Calculated properties

With r2SCAN+rVV10, we obtain for FeMn3S6 (R-3) a bulk modulus B_0 of 58 GPa.